Formula & Space group & Functional & Volumetric mass density [g/cm^3] & Energy relative to competing phases [meV atom⁻¹] & Atomization energy per atom [eV atom⁻¹] \\
\hline
LiCuGaAlS4 & P2221 & r2SCAN+rVV10 & 3.26 & 10 & 4.19 \\